alpha-AgSbS₂ [C2/c] ((100) plane strained biaxially by -1.2%) was studied in r2SCAN, where its longest S bond length in the first coordination shell equals 2.632 Å and its ε_⊥ (normal to the (100) plane) equals 1.262 %.